Simulation summary

formula, space group, method, remark, ΔH_mix relative to MgTl (Pm-3m) and MgAg (Pm-3m) [meV atom⁻¹]
AgTl3Mg4, Im-3m, DFT-LDA, doubtful: it includes the strain energy of another functional's geometry, 47.98